According to r²SCAN, an Al-for-Hf substitution paired with an In-for-Hf substitution in monoclinic hafnium dioxide (space group #14) (remark: the host may rearrange around Al_Hf–In_Hf(0)) has a binding energy Eb (> 0 is attractive) for Al_Hf (q = 0) + In_Hf (q = 0) -> (Al_Hf–In_Hf) (q = 0) of 1.18 eV.